Simulation summary

r2SCAN meta-GGA predicts that 4H-SiC (space group P6₃mc) with 1.56% of the C atoms replaced by Be (7.6×10²⁰ cm⁻³) (ordered neutral k-site dopants, 4 Si neighbors, undoped-host lattice (r2SCAN), site sym. 3m, w/o SOC) (remark: not checked against measurements; another form is close in energy, and other methods may prefer it; the valence band edge is ill-defined) has a calculated mean energy of the minority-spin Be p level in the gap (above the valence band edge) of 0.77 eV, a calculated bottom of the minority-spin Be p level in the gap (above the valence band edge) of 0.66 eV, a calculated top of the minority-spin Be p level in the gap (above the valence band edge) of 0.87 eV, a filling of the minority-spin Be p level in the gap of 100 % and a share on Be of the minority-spin Be p level in the gap of 28 %.
HSE06 hybrid DFT gives the As$_{Ge}$-As$_{Ge}$ complex in tetragonal germanium(IV) oxide (charge-state-specific ground-state geometry) (remark: not checked against measurements) a change in formation energy at a hydrostatic volume change of -1.5% (charge 0) of 209 meV, a change in formation energy at a hydrostatic volume change of +1.5% (charge 0) of -204 meV, a change in formation energy at -2% biaxial strain in the (001) plane (charge 0) of 260 meV, a change in formation energy at +2% biaxial strain in the (001) plane (charge 0) of -220 meV, a change in formation energy at -1% strain under uniaxial stress along [100] (charge 0) of 31 meV and a change in formation energy at +1% strain under uniaxial stress along [100] (charge 0) of -35 meV.
r²SCAN+rVV10 on rev-vdW-DF2 geometries predicts that an ordered monolayer of the carboxylic acid C5H10O2 (R-COOH → RCOO* + H*, R = butyl, H* on a surface anion) on clean rutile TiO$_{2}$(110) slab (grafting density 5.23 molecules/nm², 2 per simulation cell) (remark: not checked against measurements; sensitive to the slab's thickness; not every molecule is bonded to the surface; protons moved, so the layer isn't quite the equation's product) has a reaction energy per molecule (from the uncoated surface and the gas, negative if favourable) of -1.71 eV.
PBEsol on r²SCAN+rVV10 geometries gives a ferroelectric o-phase (Pca21) ZrO$_{2}$ (001) layer between two grounded Mo (110) contacts (8 cation planes thick, bcc Mo strained to fit the film, abrupt single-domain model, polarization counted from cubic fluorite, with 1/2 O removed for each outermost cation at its top interface, polarized away from the top interface) (remark: not checked against measurements; includes any change in the interface's reconstruction) an energy change from the stoichiometric interface (relative to O2 at 0 K, uncorrected) of 4.24 eV per O removed.
harmonic transition-state theory on rev-vdW-DF2 predicts that the elementary step AlCl3* → AlCl2* + Cl* on NiAl(110) (Al/Ni termination) precovered with 3.0 ethylcyclopentadienyl (EtCp) per nm² (1.64 nm² cell) (remark: this method missed its lab check on clean surfaces' barriers; may be too fast, as any rise to the separated fragments isn't counted) has a log10 of the forward rate constant in s⁻¹ (200 °C) of 6.9, a log10 of the forward rate constant in s⁻¹ (300 °C) of 7.9 and a log10 of the forward rate constant in s⁻¹ (400 °C) of 8.6.
DD-r²SCAN predicts that the C$_{O}$-As$_{Si}$ complex in low quartz (silicon(IV) oxide) (spin-polarized, total moment 1 μB at charge state +2 and 0 μB at charge state +1) (remark: it has rearranged away from the named sites; the same atoms are lower as another defect) has a mass-weighted displacement ΔQ between the charge states (+2/+1) of 3.02 amu^½ Å and a largest displacement of an atom between the charge states (+2/+1) of 0.21 Å.
r²SCAN+rVV10//rev-vdW-DF2 gives Ru(chd) adsorbed on Ru(10-15) precovered with 13.3 O per nm² (1.35 nm² cell, chd: 1,3-cyclohexadiene) (remark: the same calculation in rev-vdW-DF2 missed its lab check on clean surfaces; the layer rearranges into a higher form than its reference, and a lower one may exist; the search may have missed a lower arrangement of the layer) a formation energy (against Ru(s), CH4(g) and H2(g)) of 5.96 eV.
HSE06-D3(BJ)//r²SCAN+rVV10 gives the etch step *Al + *OH + HF(g) + NH3(g) → *Al-F + H2O(g) + NH3(g) (HF turning OH into H2O, with NH3 as the proton's relay) on AlN(10-10) with coadsorbed OH (one on each surface Al) and H (one on each surface N) (periodic slab with a lateral area of 0.93 nm²) (remark: the surface is metastable, as it has a lower form) a calculated gap of the thin slab with its surface states (before the step) of 5.85 eV, a highest occupied level of the slab (before the step, relative to vacuum) of -7.55 eV, a lowest unoccupied level of the slab (before the step, relative to vacuum) of -1.69 eV, a calculated gap of the thin slab with its surface states (after the step, with any gaseous product gone) of 5.88 eV, a highest occupied level of the slab (after the step, with any gaseous product gone, relative to vacuum) of -7.77 eV and a lowest unoccupied level of the slab (after the step, with any gaseous product gone, relative to vacuum) of -1.89 eV.
ωB97M-V//ωB97X-D3(BJ) predicts that an intermediate of the gas-phase protolysis Pt(CH3)3Cp + HBr → Pt(CH3)2CpBr + CH4 (singlet, whose only reacting bonds are the old Pt-C and the new H-C) (remark: not checked against measurements) has an enthalpy at 298 K relative to the separated reactants of 96.9 kJ/mol.
PBEsol on r²SCAN geometries gives Li impurity in hafnium diboride [P6/mmm] (rich limits from the elemental reference phases or the onset of spontaneous vacancy formation, neglecting secondary compound phases) (remark: not checked against measurements; may not be converged with the cell's size; this route is in doubt) an equilibrium activation energy of diffusion as an interstitial, from its most stable site (Hf-rich) of 4.46 eV and an equilibrium activation energy of diffusion as an interstitial, from its most stable site (B-rich) of 7.69 eV.
r²SCAN+rVV10 gives the band of the bend of OH bonded to two Zn (mixed with the Mo-O stretch of O bonded to Ga and Mo; one mode per cell) at the reacting site before the step O-H* + O-MoO2Cl* → (O)2MoO2* + HCl (earlier: MoO2Cl2 binds at O-H and loses Cl as HCl) on a-InGaZnO$_{4}$ with 6.9 surface OH sites per nm² (lateral cell size 1.2 nm²) (remark: one small patch, and a learned potential made the glass) a share of the named motion in the band of 63 %.
HSE06-D3(BJ)//r²SCAN+rVV10 with a ωB97M-V cluster correction predicts that the etch step (*N)GeF3 + HF(g) → *NH + GeF4(g) (HF breaking the last Ge-N back bond; once the site has reacted with 2 HF; Ge in place of the reacting Si atom; the site also has a dative bond to *NH; the site also has a dative bond to *NH2) on (0001) surface of β-Si$_{3}$N$_{4}$ terminated by NH$_{2}$ (6.0 nm⁻²) and NH (6.0 nm⁻²) (periodic slab with a lateral area of 1.50 nm²) (remark: r2SCAN+rVV10 missed its lab check on barriers; a higher saddle may lie on the way; other bonds change too; the by-product is still bonded; the reference surface relaxed to a lower form) has a reverse barrier (from the adsorbed products) of 1.89 eV.